Simulation summary

Si0.5Ge0.375Sn0.125/Si0.03125Ge0.96875 on Ge(001) by HSE06 + SOC -> VBO (Si₀.₅Ge₀.₃₇₅Sn₀.₁₂₅ relative to Si₀.₀₃₁₂₅Ge₀.₉₆₈₇₅) -0.233 eV, theoretical band gap of Si₀.₅Ge₀.₃₇₅Sn₀.₁₂₅ 0.813 eV, theoretical band gap of Si₀.₀₃₁₂₅Ge₀.₉₆₈₇₅ 0.733 eV
Al₀.₁₂₅In₀.₈₇₅P/MgS, coherently strained to (110)-oriented In₀.₂₅Ga₀.₇₅As by HSE06 + SOC -> VBO (Al0.125In0.875P relative to MgS) 2.04 eV, theoretical band gap of Al0.125In0.875P 1.70 eV, theoretical band gap of MgS 4.29 eV